- amorphous Al$_{2}$O$_{3}$ surface with an OH density of 7.2 nm⁻², reaction O-[C2H6ClSi]* + MoCl5 → O-MoCl4* + [C2H6ClSi]Cl at a full inhibitor layer of dichlorodimethylsilane (bound by SiMe2Cl2 + H* → SiC2H6Cl* + HCl; 3.6 per nm²), less one molecule per cell,, 1.11 nm² periodic slab model: r2SCAN+rVV10 (remark: not checked against measurements; one patch of a glass that a learned potential made; the slab has a lower form) reaction energy (from the separated reactants to the adsorbed products) -0.89 eV
- amorphous HfO$_{2}$/monolayer WS$_{2}$ stack, Hf atom (bonded to 6 O at 1.96 to 2.34 Å; 2.2 Å into the amorphous HfO2 from the interface) in a stack: HSE06 ΔSCF on HSE06+D3(BJ) geometries (remark: atoms' shifts narrowly missed their lab check; one small model of the interface; the frozen core made Hf's shifts 21% too large in test molecules) core-level Hf 4f binding-energy shift (relative to the mean line inside the amorphous HfO2) -0.23 eV
- amorphous InGaZnO4 (cooled at 270 K/ps), O atom (bonded to 3 Ga; 2.19 Å from the defect) at an O vacancy holding two H (charge +2; as one H on metal and a hydroxyl; the missing O was bonded to 2 In and 2 Ga; nearest metals Ga at 1.8 Å, In at 2.0 Å, Ga at 2.4 Å, In at 2.6 Å and In at 3.7 Å): r²SCAN (remark: not checked against measurements; a learned potential made the glass; without the cell's charged background, about 0.2 eV higher per unit of positive charge; with the core hole its sign may differ) initial-state O 1s binding-energy shift (relative to its element's mean in the defect-free film) 0.65 eV, initial-state O 1s binding-energy shift (relative to the same atom without the defect) 0.85 eV
- otherwise bromine-terminated Si(001) 2x1 surface, reaction BH3(g) → BH2* + H* (dissociative adsorption) at the two atoms of one dimer (bare Si and bare Si), 2.36 nm² simulation cell: HSE06-D3(BJ)//r2SCAN+rVV10 with a CCSD(T) cluster correction (remark: r2SCAN+rVV10 missed its lab check on barriers; a higher saddle may lie on the way; the saddle covers only a later part of the step) activation barrier (from the start of the path) -0.02 eV, transition-state energy (relative to the separated reactants) -2.04 eV, reverse barrier 0.10 eV
- hydroxylated α-quartz SiO$_{2}$(0001) surface with a geminal silanol density of 9.7 OH/nm², etch step (*O)SiF3 + HF(g) + H2O(g) → *OH + H2O(g) + SiF4(g) (HF breaking the last Si-O back bond, with H2O as the proton's relay; once the site has reacted with 1 HF), in-plane supercell area: 1.44 nm2: r2SCAN+rVV10 zero-point correction to the activation barrier (from an intermediate) -0.01 eV, zero-point correction to the transition-state energy (relative to the separated reactants) 0.18 eV, zero-point correction to the co-adsorption energy of both molecules before reaction 0.18 eV, zero-point correction to the reaction energy (from the separated reactants to the separated products) 0.08 eV
- perovskite-phase SrTiO$_{3}$ with Hf occupying 1 of the Ti sites in 4 formula units, film orientation: (001), biaxial strain: -2%, SG: P4, axes: pseudocubic, a ≤ b: GGA-PBEsol (remark: the same calculation in PBEsol on the r2SCAN+rVV10 structure missed its lab check; for one orientation of the dopants) optical permittivity along a 5.68, optical permittivity along b 5.68, optical permittivity along c 5.39
- SiMe2(NMe2)2 adsorbed on bare Ru(0001), coverage 0.99 per nm², intact: vdW-DF2 (remark: the same calculation in r2SCAN+rVV10 missed its lab check) adsorption energy (negative if bound) -0.90 eV
- unsupported 4-cation-layer HfO$_{2}$ (110) slab cleaved from the tetragonal P42/nmc phase, Miller indices referred to a 3.6 × 3.6 × 5.2 Å cell, clean surface, symmetry-constrained: r2SCAN+rVV10 (remark: not checked against measurements) energy of the crystal that it was cut from relative to the bulk monoclinic (P21/c) phase 127.8 meV per cation
- amorphous GeS2, one Ar atom: r2SCAN on r2SCAN+rVV10 geometries (remark: not checked against measurements; a learned potential made the glass; in some cells the top is approximate, as no saddle converged, or what the saddle joins is unconfirmed, or the barrier is only a lower bound for its path) barrier to permeation (highest point of the easiest path through the glass, relative to the free gas, median over 5 cells) 0.78 eV, barrier to diffusion (highest point of the easiest path through the glass, relative to the lowest site, median over 5 cells) 0.82 eV
- F on O's site in amorphous In-Zn oxide (In:Zn = 2:1), at an O site originally bonded to Zn at 2.09 Å, In at 2.15 Å, In at 2.17 Å, In at 2.21 Å, Fermi level at the conduction band minimum, against ½F2 and ½O2: HISS (remark: a learned potential made the glass; not checked against measurements; one site in one model) formation energy (charge +1) -1.24 eV
- AlB2-type B$_{2}$Mg: RPBE (remark: not checked against measurements) ballistic conductance per area (across the (0001) plane) 0.680 ×10¹⁵ S/m², ballistic conductance per area (across the (10-10) plane) 0.834 ×10¹⁵ S/m², ballistic conductance per area (across the (11-20) plane) 0.834 ×10¹⁵ S/m², ballistic conductance per area (across the (10-11) plane) 0.799 ×10¹⁵ S/m², ballistic conductance per area (mean over all planes) 0.803 ×10¹⁵ S/m²
- Bi adatom on a free-standing 1T-ZrS$_{2}$ monolayer with a nearest-neighbour S divacancy across the layer, one vacancy in the top and one in the bottom face: HSE06+rVV10 on r2SCAN+rVV10 geometries (remark: not checked against measurements; may not be converged; the empty opening is metastable; leaving the opening costs more) barrier to pass through the sheet from where it lands 1.93 eV
- gas-phase ion-pair formation e⁻ + Ru(OMe) → Ru⁺ + OCH3⁻ + e⁻: PBE0-D3(BJ)//ωB97X-D3(BJ) (remark: not checked against measurements; an atom's spin-orbit lowering may be too small) thermochemical threshold energy at 0 K 8.57 eV
- Y3Os8B6 in Fmmm, r2SCAN structure, axes a < b < c: HSE06 + Boltzmann transport with a constant relaxation time (remark: the same calculation in r2SCAN missed its lab check on Hall coefficients for a constant mean free path) ordinary weak-field Hall coefficient at 295 K (negative if electron-like) (field along a) 2.52 ×10⁻¹⁰ m³/C, ordinary weak-field Hall coefficient at 295 K (negative if electron-like) (field along b) 9.79 ×10⁻¹⁰ m³/C, ordinary weak-field Hall coefficient at 295 K (negative if electron-like) (field along c) -4.52 ×10⁻¹⁰ m³/C, ordinary weak-field Hall coefficient at 295 K (negative if electron-like) (averaged over directions) 2.60 ×10⁻¹⁰ m³/C
- adsorbate-free Si(001)-(2×1) strained biaxially by −1.5% in the surface plane, reaction As (adatom) + Si (top layer) → As (top layer) + Si (adatom) (an adatom's exchange into the top layer), 2.29 nm² simulation cell: transition-state theory on rev-vdW-DF2//r2SCAN+rVV10 (remark: not checked against measurements) log10 of the rate constant of crossing the barrier in s⁻¹ (400 °C) 6.5, log10 of the rate constant of crossing the barrier in s⁻¹ (600 °C) 8.0, log10 of the rate constant of crossing the barrier in s⁻¹ (800 °C) 9.0, log10 of the rate constant of crossing the barrier in s⁻¹ (1000 °C) 9.6
- gas-phase dissociation HiPr-fmd → (CH3)2CHNHCHNC(CH3)2 + H, parent molecule: N,N'-diisopropylformamidine: B2GP-PLYP-D3(BJ)//ωB97X-D3(BJ) (remark: not checked against measurements) bond dissociation energy at 0 K 3.60 eV